Computed values

Pt₂SSe₂Te (Pm, monoclinic), -2.4% (100) biaxial strain / PBE+D3(BJ) / volume: 20.2 Å³ per atom
γ-titanium monohydride (P4₂/mmc, tetragonal), +1.2% (001) biaxial strain / MACE-MPA-0 (machine-learned potential) / volume: 10.0 Å³ per atom